Computed values

At the r2SCAN level, SnTaY in P4/nmm shows a magnetisation of 0.098 T and a spin polarisation at Fermi level of 32 %.
According to r²SCAN+rVV10, Ba<sub>12</sub>P<sub>6</sub>N in R-3 has a magnetisation of 0.047 T and a spin polarisation at Fermi level of 75 %.
According to r²SCAN+rVV10, NiLaCa in Immm has a magnetisation of 0.067 T and a spin polarisation at Fermi level of 14 %.
At the r2SCAN level, Sn<sub>3</sub>InLa<sub>5</sub> in P6<sub>3</sub>/mcm shows a magnetisation of 0.12 T and a spin polarisation at Fermi level of 46 %.
According to r2SCAN, NiMnGe in P-62m has a magnetisation of 1.04 T and a spin polarisation at Fermi level of -13 %.
At the r²SCAN+U level, VIn<sub>3</sub>F<sub>6</sub> in Pnnm shows a magnetisation of 0.13 T.
According to r²SCAN+U, Ac2CuCoO6 in C2/m has a magnetisation of 0.19 T.
According to r²SCAN+U, GaNi<sub>2</sub>GeO<sub>6</sub> in R3 has a magnetisation of 0.37 T.
At the r²SCAN+U+rVV10 level, VIn<sub>2</sub>CsCl<sub>6</sub> in P2<sub>1</sub>/c shows a magnetisation of 0.081 T.
At the r2SCAN level, Pt<sub>7</sub>Pd<sub>5</sub> in C2/m shows a magnetisation of 0.31 T and a spin polarisation at Fermi level of -27 %.
At the r²SCAN+rVV10 level, Tl<sub>9</sub>AmPo<sub>6</sub> in I4/m shows a magnetisation of 0.13 T and a spin polarisation at Fermi level of 74 %.
At the r2SCAN level, Pt<sub>2</sub>PdCo in R-3m shows a magnetisation of 0.62 T and a spin polarisation at Fermi level of -52 %.
According to r2SCAN, Pu<sub>2</sub>PdBaS<sub>4</sub> in Cmcm has a magnetisation of 0.60 T.
According to r2SCAN, PdMnZr<sub>2</sub> in P4/mmm has a magnetisation of 0.28 T and a spin polarisation at Fermi level of 19 %.
According to r2SCAN, Mg<sub>2</sub>ScY in P4/mmm has a magnetisation of 0.047 T and a spin polarisation at Fermi level of 16 %.
At the r2SCAN level, Pt<sub>3</sub>Ni<sub>4</sub>V in I4/mmm shows a magnetisation of 0.034 T and a spin polarisation at Fermi level of -36 %.
According to r²SCAN+rVV10, Cs2LaUSe4 in P2/m has a magnetisation of 0.13 T.
At the r2SCAN level, YFeRuB2 in I-4m2 shows a magnetisation of 0.37 T and a spin polarisation at Fermi level of -27 %.
At the r2SCAN level, Cu<sub>2</sub>PtFe in I4/mmm shows a magnetisation of 0.81 T and a spin polarisation at Fermi level of -28 %.
According to r²SCAN+U, V<sub>2</sub>Ni<sub>2</sub>EuO<sub>8</sub> in R-3 has a magnetisation of 0.54 T.
According to r2SCAN, IrMn<sub>3</sub>V<sub>4</sub> in Pmmm has a magnetisation of 0.021 T and a spin polarisation at Fermi level of -21 %.
At the r²SCAN+U level, LiCaCu2Cl6 in P-1 shows a magnetisation of 0.051 T.
According to r²SCAN+U, Ti<sub>5</sub>Fe<sub>7</sub>O<sub>18</sub> in P1 has a magnetisation of 0.74 T.
According to r2SCAN, Sc3InAl in Cmcm has a magnetisation of 0.017 T and a spin polarisation at Fermi level of -19 %.